Calculated properties

## elementary step SiH3I* + * → SiH2I* + H* on tetragonal WSi2(112) with Si termination
harmonic transition-state theory on RPBE//rev-vdW-DF2 results
remark: DFT didn't follow the whole path; the reactant is unbound in this method, so this means little
log10 of the forward rate constant in s⁻¹ (200 °C): 9.2
log10 of the forward rate constant in s⁻¹ (300 °C): 9.7
log10 of the forward rate constant in s⁻¹ (400 °C): 10.1